Y2CuO4 [Cmce], (110) surface, 4.9 Å film | HISS | calculated band gap 0.00 eV
Ni7Sn [#225], neutral nitrogen interstitial, 32-atom supercell, Sn-rich conditions | r2SCAN+rVV10 | E_f 0.23 eV
(101)-oriented Ta4NbW5 surface [#123], t_film = 9.4 Å | GGA-PBEsol | surface energy σ 3.73 J/m2
(100)-oriented Ag2Al surface [#129], t_film = 4.3 Å | GGA-PBEsol | calculated band gap 0.00 eV